Relaxed structures from a DFT study of interstitial Cr at the Frank partial of vacancy type in Si (Fd-3m)

They can include metastable forms and reference structures, such as a clean host or a free molecule. Learned potentials proposed many of the starting structures, and made any amorphous part.

The defect in the dipole's cell (CrSi616, net moment 4 μB), relaxed in r2SCAN:
617
Lattice="21.269 -20.057 -2.2998 19.0102 20.057 1.6686 0 0 15.3992" pbc="T T T"
Si 31.866 -7.055 -0.559
Si 34.044 -6.055 -0.587
Si 34.059 -3.663 -0.61
Si 29.578 -3.241 -0.62
Si 36.29 -2.789 -0.618
Si 22.999 -13.384 -0.359
Si 23.027 -11.032 -0.365
Si 29.717 -10.594 -0.449
Si 25.255 -10.163 -0.396
Si 25.284 -7.807 -0.399
Si 20.738 -7.295 -0.359
Si 27.474 -6.815 -0.441
Si 20.728 -4.988 -0.356
Si 27.482 -4.446 -0.429
Si 22.929 -4.212 -0.367
Si 18.591 -1.135 -0.37
Si 18.445 -17.277 -0.33
Si 20.716 -16.523 -0.341
Si 20.744 -14.173 -0.337
Si 16.193 -13.315 -0.294
Si 16.204 -10.954 -0.29
Si 18.485 -10.337 -0.327
Si 18.499 -8.019 -0.336
Si 14.019 -6.88 -0.291
Si 14.035 -4.546 -0.329
Si 16.34 -4.169 -0.345
Si 22.745 -1.932 -0.295
Si 11.761 -9.711 -0.188
Si 11.729 -7.324 -0.16
Si 24.855 -1.118 -0.221
Si 24.838 1.149 -0.16
Si 7.359 -6.049 -0.08
Si 7.393 -3.632 -0.04
Si 9.662 -2.885 -0.046
Si 2.824 -0.379 0.046
Si 27.12 1.376 0.013
Si 7.314 0.441 0.132
Si 9.548 -0.346 0.242
Si 30.85 0.323 1.121
Si 33.051 -0.447 1.227
Si 30.745 -3.895 1.329
Si 32.934 -2.879 1.315
Si 13.176 -1.367 1.275
Si 39.713 -0.378 1.311
Si 37.468 0.396 1.291
Si 30.728 -6.325 1.37
Si 15.454 -1.138 1.431
Si 30.627 2.962 1.438
Si 32.894 3.668 1.374
Si 32.932 6.081 1.417
Si 26.373 -13.253 1.538
Si 26.399 -10.877 1.524
Si 28.58 -9.878 1.483
Si 28.617 -7.489 1.476
Si 24.124 -7.137 1.535
Si 24.12 -4.81 1.549
Si 26.309 -3.864 1.526
Si 15.429 1.128 1.528
Si 28.548 7.381 1.512
Si 28.518 9.761 1.53
Si 21.866 -17.285 1.582
Si 24.124 -16.486 1.572
Si 17.324 -14.122 1.621
Si 24.145 -14.123 1.563
Si 19.6 -13.421 1.594
Si 19.625 -11.082 1.593
Si 21.879 -10.314 1.565
Si 15.111 -10.092 1.643
Si 21.897 -7.981 1.562
Si 15.107 -7.748 1.628
Si 17.397 -7.241 1.592
Si 17.418 -4.943 1.58
Si 19.635 -4.225 1.573
Si 12.965 -3.654 1.595
Si 19.602 -1.919 1.564
Si 21.744 -1.148 1.625
Si 17.537 1.95 1.6
Si 26.264 6.91 1.617
Si 24.082 10.982 1.619
Si 24.096 13.344 1.628
Si 12.838 -10.644 1.717
Si 26.077 -1.575 1.699
Si 21.712 1.153 1.665
Si 17.357 4.228 1.677
Si 23.939 4.193 1.661
Si 12.774 4.422 1.737
Si 26.24 4.575 1.662
Si 19.557 5.007 1.667
Si 19.548 7.313 1.675
Si 14.993 7.807 1.712
Si 21.786 8.041 1.655
Si 15.026 10.167 1.714
Si 21.801 10.36 1.651
Si 17.253 11.043 1.686
Si 17.283 13.395 1.684
Si 19.538 14.188 1.664
Si 19.568 16.538 1.672
Si 21.84 17.293 1.664
Si 8.412 -6.99 1.831
Si 10.658 -6.367 1.791
Si 10.662 -3.949 1.838
Si 23.86 1.92 1.76
Si 12.803 6.8 1.752
Si 10.569 10.598 1.766
Si 3.979 -3.55 1.914
Si 6.249 -2.799 1.903
Si 3.998 2.803 1.947
Si 10.693 3.148 1.932
Si 6.232 3.663 1.936
Si 6.243 6.058 1.91
Si 8.421 7.058 1.877
Si 6.198 -0.386 2.032
Si 27.702 0.122 1.998
Si 3.962 0.41 1.983
Si 10.565 0.682 2.223
Si 29.736 -0.675 2.933
Si 12.603 -0.118 3.142
Si 34.058 -3.659 3.246
Si 29.591 -3.14 3.238
Si 36.291 -2.789 3.234
Si 36.349 -0.394 3.214
Si 34.124 0.406 3.173
Si 31.867 -7.056 3.295
Si 34.044 -6.053 3.266
Si 34.039 2.82 3.279
Si 36.307 3.57 3.271
Si 29.717 -10.594 3.402
Si 27.481 -6.793 3.412
Si 27.512 -4.417 3.425
Si 16.449 -1.9 3.376
Si 14.219 1.584 3.447
Si 29.609 4.018 3.357
Si 29.618 6.422 3.411
Si 31.868 7.026 3.356
Si 18.446 -17.276 3.52
Si 20.717 -16.522 3.51
Si 20.746 -14.171 3.514
Si 23.001 -13.381 3.491
Si 23.03 -11.029 3.485
Si 18.481 -10.341 3.523
Si 25.258 -10.157 3.454
Si 18.497 -8.022 3.514
Si 25.291 -7.798 3.453
Si 20.736 -7.297 3.491
Si 20.727 -4.99 3.495
Si 14.034 -4.547 3.521
Si 16.34 -4.17 3.504
Si 22.927 -4.214 3.484
Si 22.756 -1.934 3.55
Si 18.59 -1.136 3.479
Si 18.549 1.164 3.524
Si 25.175 7.776 3.548
Si 25.172 10.121 3.537
Si 27.443 10.682 3.473
Si 16.186 -13.322 3.553
Si 16.199 -10.959 3.559
Si 14.018 -6.88 3.559
Si 24.866 -1.113 3.618
Si 20.693 1.937 3.582
Si 27.316 3.68 3.579
Si 13.973 3.869 3.637
Si 20.649 4.243 3.588
Si 16.162 4.821 3.612
Si 22.864 4.964 3.586
Si 16.159 7.148 3.629
Si 22.887 7.262 3.576
Si 18.385 7.996 3.604
Si 18.404 10.329 3.606
Si 13.885 10.884 3.646
Si 20.657 11.1 3.581
Si 13.914 13.26 3.637
Si 20.684 13.439 3.585
Si 16.14 14.137 3.613
Si 22.961 14.143 3.561
Si 16.163 16.5 3.607
Si 18.419 17.301 3.6
Si 11.759 -9.714 3.66
Si 11.729 -7.326 3.69
Si 24.847 1.153 3.708
Si 11.668 7.494 3.69
Si 11.706 9.883 3.685
Si 7.358 -6.048 3.771
Si 7.393 -3.631 3.811
Si 9.662 -2.884 3.805
Si 9.562 6.325 3.8
Si 2.825 -0.379 3.897
Si 0.58 0.395 3.876
Si 27.126 1.383 3.863
Si 7.368 2.878 3.865
Si 9.549 3.895 3.851
Si 7.314 0.442 3.983
Si 9.549 -0.346 4.093
Si 30.737 0.367 4.918
Si 32.973 -0.425 5.049
Si 13.175 -1.367 5.125
Si 37.477 0.397 5.148
Si 30.724 -6.319 5.218
Si 30.737 -3.887 5.168
Si 32.917 -2.865 5.161
Si 39.718 -0.378 5.166
Si 30.615 2.913 5.219
Si 32.887 3.654 5.219
Si 28.58 -9.876 5.332
Si 28.617 -7.487 5.325
Si 15.452 -1.138 5.279
Si 32.921 6.074 5.262
Si 21.867 -17.285 5.432
Si 24.124 -16.486 5.423
Si 24.145 -14.123 5.413
Si 19.597 -13.422 5.442
Si 26.373 -13.252 5.388
Si 19.624 -11.083 5.442
Si 26.4 -10.876 5.374
Si 21.878 -10.314 5.414
Si 21.897 -7.981 5.411
Si 17.395 -7.243 5.441
Si 24.124 -7.135 5.385
Si 17.415 -4.945 5.43
Si 24.122 -4.808 5.398
Si 19.633 -4.226 5.422
Si 26.312 -3.857 5.373
Si 12.964 -3.655 5.444
Si 19.605 -1.92 5.411
Si 15.43 1.127 5.373
Si 17.537 1.95 5.443
Si 28.55 7.371 5.354
Si 28.518 9.753 5.381
Si 17.319 -14.125 5.469
Si 15.108 -10.096 5.492
Si 15.105 -7.752 5.478
Si 21.747 -1.149 5.469
Si 21.699 1.152 5.518
Si 17.356 4.228 5.526
Si 23.944 4.188 5.508
Si 26.247 4.571 5.5
Si 19.555 5.007 5.516
Si 26.265 6.906 5.466
Si 19.547 7.313 5.524
Si 21.785 8.042 5.504
Si 21.8 10.36 5.5
Si 17.253 11.043 5.536
Si 24.081 10.982 5.469
Si 24.095 13.344 5.478
Si 17.284 13.395 5.535
Si 19.539 14.188 5.515
Si 19.568 16.538 5.523
Si 21.841 17.294 5.515
Si 12.835 -10.648 5.566
Si 10.657 -6.369 5.64
Si 26.069 -1.57 5.55
Si 23.841 1.917 5.61
Si 12.775 4.422 5.587
Si 12.803 6.799 5.602
Si 14.993 7.807 5.563
Si 15.026 10.166 5.565
Si 10.569 10.597 5.617
Si 8.412 -6.991 5.68
Si 10.661 -3.95 5.687
Si 8.421 7.058 5.727
Si 3.98 -3.55 5.764
Si 6.249 -2.798 5.753
Si 27.689 0.132 5.85
Si 3.962 0.41 5.835
Si 3.998 2.803 5.797
Si 10.693 3.148 5.782
Si 6.233 3.663 5.787
Si 6.243 6.058 5.76
Si 6.198 -0.385 5.883
Si 10.567 0.682 6.074
Si 29.722 -0.666 6.789
Si 12.605 -0.117 6.992
Si 34.082 0.403 7.005
Si 31.865 -7.053 7.141
Si 34.041 -6.047 7.113
Si 34.051 -3.651 7.09
Si 29.592 -3.135 7.083
Si 36.285 -2.788 7.081
Si 36.321 -0.393 7.051
Si 34.028 2.818 7.129
Si 36.3 3.568 7.119
Si 16.447 -1.902 7.224
Si 29.622 3.975 7.196
Si 29.622 6.396 7.246
Si 31.867 7.02 7.204
Si 22.999 -13.381 7.34
Si 23.03 -11.029 7.334
Si 29.717 -10.594 7.251
Si 25.258 -10.156 7.304
Si 25.291 -7.796 7.302
Si 20.734 -7.298 7.34
Si 27.481 -6.79 7.261
Si 20.725 -4.992 7.343
Si 27.511 -4.412 7.273
Si 22.925 -4.215 7.332
Si 18.588 -1.136 7.324
Si 14.224 1.583 7.296
Si 27.443 10.68 7.32
Si 18.44 -17.277 7.368
Si 20.714 -16.522 7.358
Si 20.743 -14.172 7.362
Si 16.184 -13.324 7.403
Si 16.198 -10.961 7.409
Si 18.48 -10.342 7.372
Si 18.495 -8.023 7.363
Si 14.017 -6.882 7.408
Si 14.033 -4.548 7.37
Si 16.338 -4.171 7.354
Si 22.747 -1.936 7.398
Si 18.535 1.164 7.373
Si 20.675 1.937 7.429
Si 27.319 3.676 7.423
Si 20.648 4.243 7.436
Si 22.865 4.964 7.431
Si 22.886 7.262 7.425
Si 25.174 7.774 7.395
Si 25.172 10.119 7.385
Si 20.657 11.1 7.431
Si 20.685 13.439 7.435
Si 22.961 14.143 7.411
Si 11.758 -9.716 7.508
Si 11.728 -7.328 7.539
Si 24.854 -1.114 7.467
Si 13.974 3.868 7.487
Si 16.162 4.819 7.462
Si 16.16 7.146 7.479
Si 11.669 7.493 7.54
Si 18.386 7.995 7.454
Si 11.707 9.882 7.536
Si 18.405 10.328 7.456
Si 13.886 10.885 7.496
Si 13.914 13.261 7.488
Si 16.14 14.136 7.463
Si 16.163 16.5 7.458
Si 18.42 17.301 7.451
Si 7.358 -6.047 7.62
Si 24.83 1.152 7.557
Si 7.393 -3.631 7.66
Si 9.663 -2.885 7.654
Si 2.827 -0.379 7.75
Si 0.582 0.395 7.729
Si 27.108 1.384 7.713
Si 7.368 2.878 7.715
Si 9.549 3.894 7.701
Si 9.562 6.325 7.65
Si 7.315 0.442 7.833
Si 9.55 -0.346 7.942
Si 30.725 0.36 8.783
Si 32.963 -0.426 8.904
Si 30.735 -3.888 9.015
Si 32.914 -2.865 9.012
Si 13.177 -1.367 8.975
Si 39.705 -0.378 9.011
Si 37.456 0.395 8.99
Si 30.724 -6.319 9.065
Si 15.455 -1.138 9.13
Si 30.615 2.902 9.083
Si 32.884 3.651 9.074
Si 32.92 6.071 9.112
Si 26.372 -13.253 9.237
Si 26.399 -10.876 9.223
Si 28.58 -9.877 9.181
Si 28.617 -7.487 9.173
Si 24.123 -7.136 9.234
Si 24.12 -4.809 9.247
Si 26.309 -3.86 9.221
Si 15.43 1.127 9.227
Si 28.551 7.356 9.193
Si 28.52 9.744 9.223
Si 21.864 -17.285 9.28
Si 24.122 -16.486 9.271
Si 17.32 -14.125 9.319
Si 24.144 -14.123 9.262
Si 19.597 -13.423 9.292
Si 19.623 -11.084 9.292
Si 21.877 -10.314 9.264
Si 15.107 -10.097 9.342
Si 21.896 -7.982 9.26
Si 15.104 -7.752 9.327
Si 17.394 -7.244 9.291
Si 17.414 -4.946 9.279
Si 19.631 -4.227 9.271
Si 12.965 -3.654 9.294
Si 19.597 -1.922 9.259
Si 21.736 -1.149 9.316
Si 17.538 1.949 9.298
Si 26.246 4.57 9.344
Si 26.263 6.904 9.313
Si 24.082 10.981 9.318
Si 24.096 13.343 9.327
Si 12.834 -10.649 9.415
Si 26.056 -1.574 9.398
Si 21.679 1.151 9.363
Si 23.816 1.92 9.449
Si 17.357 4.228 9.376
Si 23.941 4.19 9.355
Si 12.775 4.42 9.437
Si 19.557 5.006 9.366
Si 19.548 7.312 9.374
Si 14.994 7.805 9.412
Si 21.786 8.04 9.354
Si 15.027 10.165 9.414
Si 21.801 10.359 9.35
Si 17.254 11.042 9.386
Si 17.284 13.395 9.384
Si 19.539 14.188 9.365
Si 19.568 16.538 9.373
Si 21.841 17.294 9.365
Si 8.413 -6.992 9.526
Si 10.658 -6.369 9.489
Si 10.662 -3.95 9.537
Si 12.804 6.797 9.451
Si 10.569 10.599 9.465
Si 3.98 -3.551 9.614
Si 6.25 -2.799 9.603
Si 3.998 2.803 9.647
Si 10.694 3.147 9.632
Si 6.233 3.664 9.636
Si 6.243 6.058 9.61
Si 8.421 7.058 9.576
Si 6.2 -0.386 9.733
Si 27.67 0.13 9.69
Si 3.965 0.41 9.684
Si 10.567 0.681 9.923
Si 29.694 -0.674 10.642
Si 12.605 -0.119 10.842
Si 34.052 -3.657 10.937
Si 29.587 -3.142 10.93
Si 36.284 -2.789 10.931
Si 36.315 -0.394 10.903
Si 34.074 0.399 10.863
Si 31.868 -7.062 10.983
Si 34.042 -6.052 10.959
Si 34.028 2.815 10.982
Si 36.3 3.566 10.97
Si 29.605 3.978 11.047
Si 29.718 -10.596 11.098
Si 27.48 -6.794 11.11
Si 27.509 -4.417 11.121
Si 16.45 -1.9 11.076
Si 14.222 1.583 11.147
Si 29.619 6.397 11.092
Si 31.865 7.018 11.053
Si 18.441 -17.277 11.219
Si 20.714 -16.522 11.208
Si 20.743 -14.172 11.212
Si 22.999 -13.382 11.19
Si 23.029 -11.03 11.184
Si 18.481 -10.341 11.222
Si 25.258 -10.157 11.153
Si 18.495 -8.023 11.213
Si 25.289 -7.798 11.151
Si 20.734 -7.299 11.19
Si 20.723 -4.992 11.193
Si 14.034 -4.547 11.22
Si 16.34 -4.17 11.204
Si 22.922 -4.217 11.18
Si 22.732 -1.94 11.245
Si 18.591 -1.136 11.178
Si 18.54 1.164 11.229
Si 25.176 7.773 11.244
Si 25.173 10.118 11.235
Si 27.444 10.679 11.162
Si 16.189 -13.32 11.253
Si 16.2 -10.958 11.259
Si 14.018 -6.881 11.257
Si 24.835 -1.115 11.31
Si 20.682 1.937 11.287
Si 27.304 3.674 11.272
Si 13.974 3.868 11.337
Si 20.651 4.242 11.287
Si 16.163 4.819 11.312
Si 22.868 4.963 11.282
Si 16.16 7.146 11.329
Si 22.887 7.261 11.275
Si 18.386 7.995 11.304
Si 18.405 10.328 11.306
Si 13.886 10.885 11.344
Si 20.658 11.099 11.281
Si 13.913 13.262 11.333
Si 20.685 13.438 11.284
Si 16.139 14.137 11.311
Si 22.961 14.143 11.261
Si 16.16 16.501 11.306
Si 18.417 17.301 11.3
Si 11.76 -9.714 11.358
Si 11.729 -7.326 11.388
Si 24.797 1.151 11.389
Si 11.669 7.491 11.388
Si 11.708 9.879 11.381
Si 7.359 -6.05 11.469
Si 7.393 -3.633 11.51
Si 9.663 -2.885 11.504
Si 27.065 1.386 11.536
Si 9.562 6.324 11.499
Si 2.824 -0.379 11.595
Si 0.578 0.394 11.573
Si 7.369 2.877 11.564
Si 9.55 3.894 11.55
Si 7.316 0.441 11.683
Si 9.55 -0.347 11.792
Si 30.729 0.305 12.62
Si 13.177 -1.367 12.825
Si 32.972 -0.446 12.77
Si 37.464 0.395 12.835
Si 30.73 -6.336 12.908
Si 30.743 -3.911 12.851
Si 32.921 -2.881 12.865
Si 39.71 -0.378 12.858
Si 30.622 2.967 12.938
Si 32.899 3.66 12.929
Si 28.58 -9.881 13.029
Si 28.617 -7.494 13.02
Si 15.455 -1.138 12.981
Si 32.925 6.078 12.962
Si 28.547 7.371 13.033
Si 21.865 -17.285 13.13
Si 24.123 -16.487 13.121
Si 24.144 -14.124 13.112
Si 19.598 -13.422 13.142
Si 26.372 -13.254 13.086
Si 19.624 -11.083 13.142
Si 26.399 -10.879 13.072
Si 21.878 -10.315 13.113
Si 21.896 -7.982 13.11
Si 17.398 -7.24 13.141
Si 24.122 -7.137 13.083
Si 17.417 -4.943 13.129
Si 24.117 -4.809 13.095
Si 19.635 -4.225 13.122
Si 26.305 -3.858 13.064
Si 12.966 -3.655 13.144
Si 19.602 -1.919 13.113
Si 15.43 1.127 13.077
Si 28.518 9.755 13.071
Si 17.321 -14.124 13.171
Si 15.114 -10.09 13.192
Si 15.108 -7.746 13.177
Si 26.025 -1.575 13.245
Si 21.744 -1.148 13.172
Si 21.691 1.152 13.223
Si 17.537 1.949 13.15
Si 17.357 4.228 13.226
Si 23.946 4.192 13.209
Si 26.251 4.571 13.199
Si 19.557 5.006 13.216
Si 26.263 6.906 13.166
Si 19.548 7.313 13.224
Si 21.786 8.04 13.204
Si 21.801 10.359 13.2
Si 17.253 11.043 13.235
Si 24.082 10.981 13.167
Si 24.096 13.343 13.177
Si 17.283 13.395 13.233
Si 19.538 14.188 13.214
Si 19.568 16.538 13.221
Si 21.84 17.293 13.213
Si 12.84 -10.636 13.267
Si 10.658 -6.369 13.339
Si 23.832 1.922 13.305
Si 12.775 4.422 13.287
Si 12.803 6.799 13.301
Si 14.993 7.807 13.262
Si 15.026 10.166 13.263
Si 10.57 10.593 13.311
Si 8.413 -6.992 13.378
Si 10.662 -3.95 13.387
Si 8.421 7.057 13.425
Si 3.979 -3.55 13.463
Si 6.249 -2.8 13.452
Si 27.667 0.113 13.472
Si 3.962 0.409 13.532
Si 3.997 2.803 13.496
Si 10.694 3.147 13.482
Si 6.232 3.663 13.485
Si 6.243 6.057 13.459
Si 6.198 -0.386 13.581
Si 10.567 0.682 13.773
Si 29.651 -0.867 14.352
Si 36.334 -0.394 14.75
Si 12.604 -0.118 14.692
Si 34.101 0.401 14.705
Cr 29.623 1.532 14.797
Si 34.032 2.816 14.837
Si 36.302 3.567 14.822
Si 16.45 -1.9 14.926
Si 31.886 7.033 14.907
Si 14.222 1.584 14.998
Si 29.623 4.099 14.962
Si 29.628 6.475 14.952
Si 27.443 10.679 15.016
Si 18.542 1.164 15.079
Si 20.683 1.937 15.14
Si 27.315 3.7 15.138
Si 20.65 4.243 15.137
Si 22.866 4.964 15.133
Si 22.887 7.262 15.126
Si 25.175 7.775 15.096
Si 25.172 10.119 15.085
Si 20.658 11.1 15.13
Si 20.684 13.439 15.134
Si 22.961 14.143 15.11
Si 18.418 17.301 15.149
Si 13.974 3.869 15.187
Si 16.163 4.82 15.161
Si 16.16 7.147 15.179
Si 11.668 7.494 15.239
Si 18.386 7.996 15.154
Si 11.706 9.883 15.233
Si 18.405 10.328 15.155
Si 13.885 10.885 15.194
Si 13.913 13.261 15.183
Si 16.139 14.137 15.161
Si 16.161 16.5 15.155
Si 9.562 6.325 15.349
Si 0.578 0.394 15.423
Si 7.368 2.878 15.414
Si 9.549 3.895 15.4
